Calculated properties

Fe2AgAl3 (space group P4/mmm, #123) by HSE → net magnetic moment μ 0.19 Bohr magnetons per atom
Ru2Ni3 (space group C2/m) by rVV10 → net magnetic moment μ 0.19 Bohr magnetons per atom